{"compound": "amorphous Hf0.7Al0.3O1.85 on monolayer WSe2", "method": "r2SCAN with hybrid band edges", "remark": "a learned potential made the glass; this method failed its lab check", "conduction band discontinuity (Hf0.7Al0.3O1.85 relative to WSe2) [eV]": 1.638, "valence band discontinuity (hole barrier) [eV]": 2.976}
{"compound": "KTaO3/BaZr0.5Ti0.5O3 on KTaO3(001)", "method": "a dielectric-dependent hybrid + SOC", "remark": "this method failed a lab check: barrier for electrons", "conduction band offset of BaZr0.5Ti0.5O3 with respect to KTaO3 [eV]": 0.466}
{"compound": "NbSb2(001) [C2/m] deposited on La2Sn2O7(100) [Fd-3m]", "method": "r2SCAN+rVV10", "shortest interatomic distance across the interface [Å]": 1.90}
{"compound": "SiO2(100) (rutile type)–Cr(110) interface", "method": "r2SCAN+rVV10 with HSE06 band edges", "remark": "the interface didn't stay intact", "electron injection barrier [eV]": 3.67, "lab value": "Cr on SiO2 (amorphous): Schottky barrier for electrons 3.6 eV (film, 300 K, photoelectric threshold, metal into oxide, internal photoemission)"}
{"compound": "LaOCl(001) [P4/nmm] deposited on AlGaAs2(001) [P-4m2] [zincblende (100)]", "method": "r2SCAN+rVV10", "ideal work of separation (W_sep) [J/m^2]": 0.48, "shortest interatomic distance across the interface [Å]": 2.81, "dipole-induced potential shift at the interface [eV]": -0.24}
{"compound": "crystalline VWN2/ZrO2 gate stack, interfacial oxygen 2 nm⁻²", "method": "r2SCAN meta-GGA", "remark": "a learned potential made the glass; this method failed its lab check", "effective work function [eV]": 3.970}
{"compound": "Fm-3m ZrN(100) on F-43m ZnSe(110)", "method": "r2SCAN+rVV10", "remark": "this method failed a lab check: work of separation", "ideal work of separation (W_sep) [J/m^2]": 1.00}
{"compound": "Pd5B2(201) [C2/c] on top of TeO3(10-11) [R-3c]", "method": "r2SCAN+rVV10 with HSE06 band edges", "remark": "this method failed a lab check: a barrier's change between two metals on one substrate", "electron injection barrier [eV]": -0.22, "hole injection barrier [eV]": 3.36}
{"compound": "TaN(10-11) [P-6m2] on top of RbPrSe2(0001) [R-3m]", "method": "r2SCAN+rVV10 with HSE06 band edges", "remark": "this method failed a lab check: a barrier's change between two metals on one substrate; 4f levels left out", "electron injection barrier [eV]": 2.38, "hole injection barrier [eV]": 0.14}
{"compound": "P41212 SiO2(101) on monolayer GaSe", "method": "r2SCAN+rVV10", "remark": "this method missed its lab check", "film's out-of-plane static permittivity": 4.08}
{"compound": "Si with a Zn0.8Ta0.2O1.3 overlayer", "method": "r2SCAN with hybrid band edges", "remark": "a learned potential made the glass; this method failed its lab check", "conduction band discontinuity (Zn0.8Ta0.2O1.3 relative to Si) [eV]": 0.044, "valence band discontinuity (hole barrier) [eV]": 3.104}
{"compound": "NiGe(001) [Pnma] deposited on SrCuAs(10-10) [P63/mmc]", "method": "r2SCAN+rVV10", "remark": "this method failed a lab check: work of separation", "ideal work of separation (W_sep) [J/m^2]": 1.40}